First-principles data

- first transition state in the aqueous cleavage of the Si-O bond of Si(OH)2F-OH by HF with HCl, 3 further explicit waters, etchant at 1 mol/L, its parts already together, associative path; at this point: Si-F forms and H transfer: B3LYP-D4/C-PCM distance between the central Si and the leaving O 1.657 Å, abs(ν_imag) 210 cm⁻¹, bond-forming Si–F distance 2.248 Å, bond angle between the attacking and departing groups 81 °
- beta-gallia (C2/m), substitutional Bi on the Ga site, gallium site having 6 oxygen neighbours, mean distance 2.00 Å, excess of spin-up over spin-down worth 0 μB at charge +2 and 1 μB at charge +1: r2SCAN (remark: the host also self-traps holes; such energies were too low in their lab check) vertical emission energy for radiative capture of a hole by the defect in charge state +1 0.08 eV, vertical excitation energy from the VBM to the defect level, initial charge state +2 2.21 eV
- adsorbate-free Rh(111) surface, ordered monolayer of the phosphonic acid C12H11O3P (R-PO(OH)2 → RPO3H* + ½ H2, R = biphenyl-4-yl), surface density 4.6 molecules per nm², 2 in each cell: BEEF-vdW on rev-vdW-DF2 geometries (remark: this kind of calculation missed its lab check; such changes were mostly too negative) work function shift ΔΦ on coating -1.96 eV
- H-terminated Si₀.₅Ge₀.₅(100)-(2×1) (one H per dimer atom), C atom (in C9H17N2Zr; bonded to H, 2 C and Zr; one of 5 alike) of the adsorbed product of the step Si-H* + ZrCp(NMe2)3 → Si-Zr(C5H5)(NMe2)2* + HNMe2, adsorbed at an areal density of 0.82/nm²: r2SCAN ΔSCF on r2SCAN+rVV10 geometries (remark: not checked against measurements; one random arrangement of the alloy; the product may have lower forms) carbon 1s core-level binding-energy shift relative to carbon bonded to H, 2 carbon and Zr in gaseous cyclopentadienyltris(dimethylamino)zirconium -0.20 eV, initial-state part of the C 1s shift (relative to C bonded to H, 2 C and Zr in gaseous ZrCp(NMe2)3) 1.00 eV, final-state (screening) part of the C 1s shift (relative to C bonded to H, 2 C and Zr in gaseous ZrCp(NMe2)3) -1.20 eV
- H₂O₂/HCl(aq) oxidation of SiF₃-H (Si-H bond), multi-step oxidation pathway, 3 extra explicit waters, 1 mol L⁻¹ pre-associated etchant: DLPNO-CCSD(T)/CBS//B3LYP-D4 plus ωB97M-V/SMD solvation (remark: this method missed its lab check; the change with temperature is unreliable) lg(k/s⁻¹) per bond from Eyring theory at 80 °C and c(preassociated etchant) = 1 mol/L -2.4
- surface reaction Ta(CH₃)₂(NH₂)Cl₂* → Ta(CH₃)(NH₂)Cl₂* + CH₃* on the N termination of ε-phase TaN(101̄1): harmonic transition-state theory on rev-vdW-DF2 (remark: this method missed its lab check on barriers; a bond is so stretched that an adsorbate may be little more than its pieces) log10(kf/s⁻¹) at 200 °C 11.0, log10(kf/s⁻¹) at 300 °C 11.4, log10(kf/s⁻¹) at 400 °C 11.7
- Sn-doped AlN (P63mc, 1.39% of Al sites substituted, 6.7×10²⁰ cm⁻³), non-SOC calculation, ordered array of neutral impurities, host at its undoped r2SCAN lattice constants: TASK on r2SCAN geometries (remark: not checked against measurements) doping-induced valence band edge shift (aligned at the host cores) -0.003 eV, retained spectral weight at the valence band maximum (VBM) 94 %, atom-projected weight of Sn at the valence band edge EV 0.8 %, valence-band-edge spin splitting ΔEv (minority − majority) 0.028 eV
- bare Ir(111), ordered monolayer of the phosphonic acid C11H25O4P (R-PO(OH)2 → RPO3H* + ½ H2, R = 11-hydroxyundecyl), 3.93 molecules per nm², 1 per cell: rev-vdW-DF2 (remark: this kind of calculation missed its lab check; such tilts were far too large) tail tilt angle θ from the surface normal 47 °